We ran GGA-PBEsol on magnesium at the titanium position (Mg$_{Ti}$) (site 2 of 4) in C$_{3}$NbTi$_{5}$ in C2/m, no. 12 (substituted fraction x = 1/20) and found that its electronic density of states near the Fermi level (within about 0.4 eV) is 0.648 states/eV per atom.
When Hf5MoN6 in P-62m is calculated with r²SCAN+SOC, the electronic density of states near the Fermi level (within about 0.4 eV) is 0.320 states/eV per atom.
We ran LAK on neutral hydrogen at an interstitial site (H$_{i}$) in MoSn$_{2}$ in I4/mcm, no. 140 (24 atoms per supercell) and found that its electronic density of states near the Fermi level (within about 0.4 eV) is 0.372 states/eV per atom.
We ran r²SCAN on the neutral iron vacancy (V$_{Fe}$) (6-fold site) in Fe$_{9}$Ti$_{2}$Y in R$\bar{3}$m, no. 166 (36 atoms per supercell) (remark: doubtful) and found that its electronic density of states near the Fermi level (within about 0.4 eV) is 0.581 states/eV per atom, its spin polarisation of the electronic states near the Fermi level is -36.50 %, its net spin magnetic moment per cell is 51.33 μ_B and its maximum spin magnetic moment on a single atom is 2.751 μ_B.
When Ag$_{2}$HfP$_{2}$ in C2/m, no. 12 is calculated with GGA-PBEsol (remark: doubtful: the average over energy may be far from the value at the Fermi level itself, and can even change the other way), the electronic density of states near the Fermi level (within about 0.4 eV) is 0.161 states/eV per atom.
When a neutral Ir vacancy in SrMg2Ir4Si4 in I-42m (33-atom cell) is calculated with r²SCAN, the electronic density of states near the Fermi level (within about 0.4 eV) is 0.318 states/eV per atom.
When S$_{5}$Se$_{3}$Sn$_{3}$W in Cm, no. 8 is calculated with r²SCAN+SOC, the electronic density of states near the Fermi level (within about 0.4 eV) is 0.389 states/eV per atom.
When boron at the carbon position (B$_{C}$) in CCr$_{5}$Ge$_{3}$ in P6$_{3}$/mcm, no. 193 (with 25% boron) is calculated with SCAN+rVV10, the electronic density of states near the Fermi level (within about 0.4 eV) is 0.637 states/eV per atom, the spin polarisation of the electronic states near the Fermi level is 11.93 %, the net spin magnetic moment per cell is 25.55 μ_B and the maximum spin magnetic moment on a single atom is 2.019 μ_B.
When Ge substituting for Cr in rock-salt CrN in Fm-3m (1 in 16) is calculated with AM05 (remark: not the ground state), the electronic density of states near the Fermi level (within about 0.4 eV) is 0.866 states/eV per atom, the spin polarisation of the electronic states near the Fermi level is 58.52 %, the net spin magnetic moment per cell is 37.81 μ_B and the maximum spin magnetic moment on a single atom is 2.486 μ_B.
When the neutral hafnium vacancy (V$_{Hf}$) in H$_{2}$Hf$_{2}$Pd in I4/mmm, no. 139 (25 atoms per supercell) is calculated with r²SCAN, the electronic density of states near the Fermi level (within about 0.4 eV) is 0.491 states/eV per atom.
We ran GGA-PBEsol on the neutral silver vacancy (V$_{Ag}$) (site 2 of 2) in Ag$_{2}$SbSn in P2$_{1}$/m, no. 11 (32 atoms per supercell) and found that its electronic density of states near the Fermi level (within about 0.4 eV) is 0.378 states/eV per atom.
When the neutral silicon vacancy (V$_{Si}$) (site 3 of 3) in C$_{5}$Si$_{3}$TiW in P3m1, no. 156 (40 atoms per supercell) is calculated with GGA-PBEsol, the electronic density of states near the Fermi level (within about 0.4 eV) is 0.290 states/eV per atom.
We ran WC on the neutral selenium vacancy (V$_{Se}$) (site 4 of 4) in PtSeTe in P3m1, no. 156 (36 atoms per supercell) and found that its electronic density of states near the Fermi level (within about 0.4 eV) is 0.385 states/eV per atom.
When arsenic at the silicon position (As$_{Si}$) (next to 4 Nb, 9 Si and 1 Ti) in Nb$_{2}$Si$_{6}$Ti in C222, no. 21 (substituted fraction x = 1/24) is calculated with HSE, the electronic density of states near the Fermi level (within about 0.4 eV) is 0.238 states/eV per atom.
When GaZr$_{2}$ in P6$_{3}$/mmc, no. 194 is calculated with r²SCAN, the electronic density of states near the Fermi level (within about 0.4 eV) is 0.877 states/eV per atom.
We ran GGA-PBEsol on neutral hydrogen at an interstitial site (H$_{i}$) in CaGa$_{2}$Rh$_{3}$ in P6/mmm, no. 191 (36 atoms per supercell) and found that its electronic density of states near the Fermi level (within about 0.4 eV) is 0.564 states/eV per atom.